With PBEsol ΔSCF on r²SCAN+rVV10 geometries, we obtain for an O atom (bonded to C) of intact adsorbed tricarbonyl(1,3-cyclohexadiene)ruthenium on hydroxylated m-HfO2(-111) with terminal and bridging OH coverages of 2.3 and 2.3 nm⁻² (adsorbed at an areal density of 0.76/nm²) (remark: its lab check passed, but had no case like this) an O 1s core ionization energy (relative to the vacuum level of the surface with no adsorbate, calibrated using one experimental peak) of 539.04 eV and a XPS chemical shift of O 1s from the substrate component of 3.70 eV. With rev-vdW-DF2, we obtain for the elementary step Al(CH3)3* → Al(CH3)2* + CH3* over the Al termination of θ-CuAl2(001) in the presence of 4.1 preadsorbed CH3 species per nm² (A = 1.46 nm²) (remark: this method missed its lab check on clean surfaces' barriers; the surface itself rearranges; the saddle has no imaginary mode on a rigid slab) an Ea from the adsorbed reactant of 0.32 eV.